{"formula": "TiSTe", "sg": "P-6m2", "case": "on the lattice of MoSTe", "xc": "DFT-LDA", "computed energy gap [eV]": 0.00}
{"formula": "Ga₂Co₃Ge", "sg": "Cmmm, #65", "case": "+2.4% shear deformation between [100] and [001]", "xc": "HSE06 hybrid DFT", "net spin moment [μ_B/atom]": 0.42}
{"formula": "Co₂AgBO₄", "sg": "I-42m, #121", "xc": "HSE12", "remark": "not the ground state", "net spin moment [μ_B/atom]": 0.75}
{"formula": "Hg2PbSSe2", "sg": "P3m1", "xc": "HISS", "V/N [Å3/atom]": 30.8}